{"compound": "trigonal Te", "method": "r²SCAN+rVV10 and r²SCAN", "effective LO phonon energy ħω_LO [meV]": 13}
{"compound": "tetragonal LuBi₂O₄I", "space_group": "P4/mmm", "method": "r²SCAN+SOC", "900 K thermoelectric power (TEP) without doping [μV K⁻¹]": -354}
{"compound": "rhombohedral CdS", "space_group": "R3m", "method": "r²SCAN+SOC", "intrinsic charge-carrier density (ni, 900 K) [cm^-3]": 1.6e+15}
{"compound": "trigonal BiSiTe₃", "space_group": "P3̄1m", "method": "r²SCAN+rVV10", "remark": "without LO-TO splitting", "top zone-centre optical mode [cm^-1]": 496}
{"compound": "orthorhombic BaCaMgTe₃", "space_group": "Cmcm", "method": "r²SCAN+SOC", "900 K thermoelectric power (TEP) without doping [μV K⁻¹]": -360}
{"compound": "InAl2F9", "space_group": "P321", "method": "DFT (r2SCAN)", "remark": "signs depend on the cell's orientation", "piezoelectric constant d11 [pC/N]": 3.1, "piezoelectric constant d14 [pC/N]": -1.5}
{"compound": "BaZn2(PO4)2", "space_group": "P21/c", "system": "at 300 K", "method": "DFT (r2SCAN)", "frequency below which phonons contribute 50% of κL [cm^-1]": 33, "frequency below which phonons contribute 90% of κL [cm^-1]": 91}
{"compound": "O3-KCrS₂", "system": "at 600 K", "method": "DFT (r2SCAN)", "lattice thermal conductivity along the a axis within a single 100 nm grain [W m-1 K-1]": 4.7, "κL ∥ b (within one 100 nm grain) [W m-1 K-1]": 4.7, "single-grain lattice thermal conductivity κl (c axis, 100 nm grain) [W m-1 K-1]": 2.0}
{"compound": "tetragonal CuBe₂GaSe₄", "space_group": "I4̄2m", "method": "DFT (r2SCAN)", "mean αL (1000 K) [×10⁻⁶ K⁻¹]": 10.3, "mean αL (1300 K) [×10⁻⁶ K⁻¹]": 10.3}
{"compound": "hexagonal KZnAs", "space_group": "P6̄m2", "method": "DFT (r2SCAN)", "remark": "signs depend on the cell's orientation", "second-harmonic generation coefficient d22 [pm/V]": 108}
{"compound": "monoclinic MnPtAsO₆", "space_group": "C2/c", "system": "at 300 K", "method": "r²SCAN+U", "50% thermal conductivity accumulation frequency at 100 nm grain size [cm^-1]": 97, "90% thermal conductivity accumulation frequency at 100 nm grain size [cm^-1]": 230}
{"compound": "NaTiVS4", "space_group": "Cm", "method": "DFT (r2SCAN)", "remark": "may be too low, without LO-TO splitting", "phonon cut-off frequency ν_max [cm^-1]": 413}
{"compound": "KNaMnO2", "space_group": "Cccm", "method": "r²SCAN+U", "mean on-site interatomic force constant (IFC) for K [N/m]": 38, "mean on-site interatomic force constant (IFC) for Na [N/m]": 79, "mean on-site interatomic force constant (IFC) for Mn [N/m]": 172, "mean on-site interatomic force constant (IFC) for O [N/m]": 123}
{"compound": "orthorhombic Ag₂SiO₃", "space_group": "P2₁2₁2₁", "method": "DFT (r2SCAN)", "remark": "signs depend on the cell's orientation", "electronic contribution to the Pockels coefficient r52 [pm/V]": -0.05, "electronic contribution to the Pockels coefficient r41 [pm/V]": -0.05, "electronic contribution to the Pockels coefficient r63 [pm/V]": -0.05}
{"compound": "FeZrTe", "space_group": "F-43m", "system": "electrons", "method": "r²SCAN+SOC", "remark": "The undoped crystal's own electrons and holes change the coefficient by 10 μV/K or more up to 10¹⁸ per cm³ at 900 K, and the second set's often at heavier doping and lower temperature too. Those values hang on the gap, and on giving electrons and holes the same relaxation time. r2SCAN usually makes a gap too narrow. HSE06 gives these bands a gap of 1.77 eV", "Seebeck coefficient α for a doping density of 1e+18/cm³ at 300 K [μV K⁻¹]": -731, "Seebeck coefficient α for a doping density of 1e+19/cm³ at 300 K [μV K⁻¹]": -533, "Seebeck coefficient α for a doping density of 1e+20/cm³ at 300 K [μV K⁻¹]": -338, "Seebeck coefficient α for a doping density of 1e+21/cm³ at 300 K [μV K⁻¹]": -166}
{"compound": "hexagonal Dy₃CuGeS₇", "space_group": "P6₃", "method": "DFT (r2SCAN)", "elastic constant C11 [GPa]": 134, "elastic constant C12 [GPa]": 43.0, "elastic constant C13 [GPa]": 56.3, "elastic constant C33 [GPa]": 66.2, "elastic constant C44 [GPa]": 41.1}